{"compound": "BaLaCrO4", "space_group": "I4mm", "method": "r²SCAN+U", "Vzz at the Ba nucleus [×10²¹ V/m²]": -3.69, "electric field gradient asymmetry η at the barium nucleus": 0.01, "size of the Ba NMR quadrupolar coupling CQ [MHz]": 21.0, "maximum barium nuclear quadrupole resonance (NQR) frequency [MHz]": 10.5, "Vzz at the La nucleus [×10²¹ V/m²]": -11.2, "electric field gradient asymmetry η at the lanthanum nucleus": 0.00}
{"compound": "NaInTe", "space_group": "Cmcm", "method": "r²SCAN+SOC", "valence-band spin splitting [meV]": 0.00, "valence-band linear Rashba/Dresselhaus spin-splitting coefficient [eV Å]": 0.00, "conduction-band spin splitting [meV]": 0.00, "linear spin-splitting coefficient of the conduction band [eV Å]": 0.00}
{"compound": "Mn2TeI8", "space_group": "C2/m", "method": "r²SCAN+U+rVV10", "occupied I 5p band centre relative to the VBM [eV]": -1.73}
{"compound": "Ba2ScF8", "space_group": "C2/m", "method": "r²SCAN", "average Ba Bader charge [e]": 1.74, "average Sc Bader charge [e]": 2.26, "average F Bader charge [e]": -0.72}